Calculated properties

KSnAs in P6$_3$mc, #186 was studied in r²SCAN, where its theoretical density equals 4.06 g cm⁻³, its energy relative to the most stable decomposition products equals -38 meV per atom and its cohesive energy (E$_{coh}$) equals 2.81 eV atom⁻¹. Ba$_2$CoF$_6$ in Cmce, #64 was studied in r²SCAN, where its theoretical density equals 5.48 g cm⁻³, its energy relative to the most stable decomposition products equals 1 meV per atom and its cohesive energy (E$_{coh}$) equals 5.11 eV atom⁻¹. Within r²SCAN, Sr11Mg2Si10 in C2/m is found to have a theoretical density of 3.33 g cm⁻³, an energy relative to the most stable decomposition products of 7 meV per atom, a cohesive energy (E$_{coh}$) of 3.55 eV atom⁻¹ and a total density of states (TDOS) at E$_F$ of 0.14 per eV per atom. Mn$_3$Ni$_{12}$As in Im-3m, #229 was studied in r²SCAN, where its theoretical density equals 8.76 g cm⁻³, its energy relative to the most stable decomposition products equals 14 meV per atom, its cohesive energy (E$_{coh}$) equals 4.46 eV atom⁻¹ and its total density of states (TDOS) at E$_F$ equals 0.53 per eV per atom. SrSn$_3$O$_4$ in P-62c, #190 was studied in r²SCAN, where its theoretical density equals 5.80 g cm⁻³, its energy relative to the most stable decomposition products equals 72 meV per atom and its cohesive energy (E$_{coh}$) equals 4.70 eV atom⁻¹. WS$_5$ in Cmcm, #63 was studied in rev-vdW-DF2, where its theoretical density equals 4.67 g cm⁻³ and its total density of states (TDOS) at E$_F$ equals 0.49 per eV per atom. Al$_2$SnO$_5$ in C2/c, #15 was studied in r²SCAN+rVV10, where its theoretical density equals 4.76 g cm⁻³, its energy relative to the most stable decomposition products equals 403 meV per atom and its cohesive energy (E$_{coh}$) equals 5.59 eV atom⁻¹. Cu2SnTe3 in Imm2 was studied in r²SCAN, where its theoretical density equals 6.01 g cm⁻³, its energy relative to the most stable decomposition products equals 14 meV per atom and its total density of states (TDOS) at E$_F$ equals 0.08 per eV per atom. In the lab, Cu2SnTe3 (cubic, F-43m) shows a density of 6.28 g/cm³ (calculated from X-ray cell). Within r²SCAN+rVV10, Cu8Ge3 in R-3c is found to have a theoretical density of 8.74 g cm⁻³, an energy relative to the most stable decomposition products of 46 meV per atom, a cohesive energy (E$_{coh}$) of 4.07 eV atom⁻¹ and a total density of states (TDOS) at E$_F$ of 0.28 per eV per atom. Within r²SCAN, Li$_2$SiO$_3$ in Cmc2$_1$, #36 is found to have a theoretical density of 2.55 g cm⁻³, an energy relative to the most stable decomposition products of -42 meV per atom and a cohesive energy (E$_{coh}$) of 5.46 eV atom⁻¹. In the lab, it shows a density of 2.52 g/cm³ (298 K). Within r²SCAN, Zn$_2$InGaO$_5$ in P6$_3$/mmc, #194 is found to have a theoretical density of 6.20 g cm⁻³, an energy relative to the most stable decomposition products of 16 meV per atom and a cohesive energy (E$_{coh}$) of 4.28 eV atom⁻¹. Ca$_2$HoTaO$_6$ in P2$_1$/c, #14 was studied in HSE06, where its theoretical density equals 6.67 g cm⁻³ and its energy relative to the most stable decomposition products equals 1 meV per atom. NbRh in Pmma was studied in r²SCAN, where its theoretical density equals 10.34 g cm⁻³, its energy relative to the most stable decomposition products equals 25 meV per atom, its cohesive energy (E$_{coh}$) equals 6.36 eV atom⁻¹ and its total density of states (TDOS) at E$_F$ equals 0.93 per eV per atom. Within r²SCAN, Ni40B16P in P1 (no spin) is found to have a theoretical density of 8.14 g cm⁻³, a cohesive energy (E$_{coh}$) of 5.32 eV atom⁻¹ and a total density of states (TDOS) at E$_F$ of 0.413 per eV per atom. Within r²SCAN+rVV10, BaZrTeO6 in P312 is found to have a theoretical density of 5.22 g cm⁻³, an energy relative to the most stable decomposition products of 23 meV per atom and a cohesive energy (E$_{coh}$) of 5.67 eV atom⁻¹. Within r²SCAN, Hf$_3$TaGa$_2$ in Fmm2, #42 is found to have a theoretical density of 12.64 g cm⁻³, an energy relative to the most stable decomposition products of 19 meV per atom, a cohesive energy (E$_{coh}$) of 5.89 eV atom⁻¹ and a total density of states (TDOS) at E$_F$ of 0.63 per eV per atom. Within r²SCAN, Cu$_3$PSe$_2$S$_2$ in Cmm2, #35 (spin polarisation off) is found to have a theoretical density of 4.08 g cm⁻³ and a cohesive energy (E$_{coh}$) of 3.35 eV atom⁻¹. 2H-AgInO$_2$ was studied in r²SCAN, where its theoretical density equals 7.16 g cm⁻³, its energy relative to the most stable decomposition products equals -31 meV per atom and its cohesive energy (E$_{coh}$) equals 3.97 eV atom⁻¹. Within r²SCAN, TiIrZn in P-3m1, #164 is found to have a theoretical density of 11.63 g cm⁻³, an energy relative to the most stable decomposition products of -33 meV per atom, a cohesive energy (E$_{coh}$) of 5.13 eV atom⁻¹ and a total density of states (TDOS) at E$_F$ of 0.23 per eV per atom. Within r²SCAN+rVV10, BaGe(PO$_4$)$_2$ in P-3, #147 is found to have a theoretical density of 4.45 g cm⁻³, an energy relative to the most stable decomposition products of -45 meV per atom and a cohesive energy (E$_{coh}$) of 5.63 eV atom⁻¹. Cs$_3$Bi$_2$Br$_9$ perovskite was studied in r²SCAN+rVV10, where its theoretical density equals 4.82 g cm⁻³, its energy relative to the most stable decomposition products equals -19 meV per atom and its cohesive energy (E$_{coh}$) equals 2.91 eV atom⁻¹. In the lab, Cs3Bi2Br9 (P-3m1) shows a density of 4.65 g/cm³. Within r²SCAN+rVV10, La$_4$Mg$_3$Sn in R-3m, #166 is found to have a theoretical density of 5.03 g cm⁻³, an energy relative to the most stable decomposition products of 45 meV per atom, a cohesive energy (E$_{coh}$) of 3.55 eV atom⁻¹ and a total density of states (TDOS) at E$_F$ of 1.01 per eV per atom. Mg$_2$CuZn in Cmcm, #63 was studied in r²SCAN, where its theoretical density equals 4.46 g cm⁻³, its energy relative to the most stable decomposition products equals 23 meV per atom, its cohesive energy (E$_{coh}$) equals 2.33 eV atom⁻¹ and its total density of states (TDOS) at E$_F$ equals 0.23 per eV per atom. Within LDA, BaNiGe in Pnma, #62 is found to have a theoretical density of 6.41 g cm⁻³, an energy relative to the most stable decomposition products of -22 meV per atom and a total density of states (TDOS) at E$_F$ of 0.63 per eV per atom. Zn$_{15}$TcO$_{16}$ in Cm, #8 was studied in r²SCAN, where its theoretical density equals 5.75 g cm⁻³, its energy relative to the most stable decomposition products equals 91 meV per atom and its cohesive energy (E$_{coh}$) equals 3.83 eV atom⁻¹. ordered Mg$_{0.25}$Zn$_{0.75}$S in P-43m, #215 was studied in r²SCAN+rVV10, where its theoretical density equals 3.60 g cm⁻³, its energy relative to the most stable decomposition products equals 26 meV per atom and its cohesive energy (E$_{coh}$) equals 3.51 eV atom⁻¹. Within r²SCAN+rVV10, CsCOF$_3$ in P2$_1$/c, #14 is found to have a theoretical density of 3.54 g cm⁻³, an energy relative to the most stable decomposition products of -21 meV per atom and a cohesive energy (E$_{coh}$) of 4.52 eV atom⁻¹. Within r²SCAN+U, Na$_2$SO$_4$-V (spin polarisation off) is found to have a theoretical density of 2.70 g cm⁻³. Experimentally, Na2SO4 (Fddd) has a density of 2.69 g/cm³ (288 to 298 K). Within r²SCAN+U, Tb$_2$CrSbO$_7$ in Imma, #74 is found to have a theoretical density of 7.52 g cm⁻³ and an energy relative to the most stable decomposition products of -7 meV per atom. Sr$_7$Mg$_{16}$PtP$_{16}$ in Cm, #8 was studied in r²SCANh, where its theoretical density equals 3.05 g cm⁻³ and its energy relative to the most stable decomposition products equals 86 meV per atom. Sc$_4$HfN$_5$ in Immm, #71 was studied in LDA, where its theoretical density equals 6.54 g cm⁻³, its energy relative to the most stable decomposition products equals 6 meV per atom and its total density of states (TDOS) at E$_F$ equals 0.13 per eV per atom. ordered CuIn$_{0.5}$Ga$_{0.5}$Te$_2$ in I-4, #82 was studied in r²SCAN+rVV10, where its theoretical density equals 6.02 g cm⁻³, its energy relative to the most stable decomposition products equals 4 meV per atom and its cohesive energy (E$_{coh}$) equals 3.32 eV atom⁻¹.